With transition-state theory with Eckart tunneling on r²SCAN-D4//ωB97X-D3(BJ) (ωB97X-V for some structures), we obtain for the gas-phase ligand exchange Ru(acac)2(CO)2 + AlCl3 → Ru(acac)Cl(CO)2 + Al(acac)Cl2 (acac: acetylacetonate) (remark: not checked against measurements; in ωB97M-V at 300 °C it's limited by collisions, so only an upper bound; overstated, as the saddle lies below the reactants) a log10 of the bimolecular rate constant in cm³/(molecule·s) at 100 °C (high-pressure limit) of -9.6, a log10 of the bimolecular rate constant in cm³/(molecule·s) at 200 °C (high-pressure limit) of -9.6, a log10 of the bimolecular rate constant in cm³/(molecule·s) at 300 °C (high-pressure limit) of -9.6 and a log10 of the bimolecular rate constant in cm³/(molecule·s) at 400 °C (high-pressure limit) of -9.7.
Calculations on O-site C with added H close to the a-HfO2/a-InGaZnO4 interface (3.7 Å deep in a-InGaZnO4, measured from interface 2) with HISS (remark: one site in one model; includes a wider rearrangement of the stack; an unsure charge correction; the passivant doesn't stay bonded at the defect; its depth differs with its charge; not checked against measurements) yield a binding energy E_b referenced to an isolated H atom, positive for a bound state, with the defect charge unchanged at +5 of 4.35 eV, a binding energy E_b referenced to an isolated H atom, positive for a bound state, for the Fermi level at the valence band maximum of amorphous InGaZnO4 of 5.57 eV, a binding energy of H relative to a free H atom (positive if bound), Fermi level at midgap of amorphous InGaZnO4 of 3.80 eV and a dissociation energy for release of a free H atom, E_F = E_CBM of a-InGaZnO4 of 2.23 eV.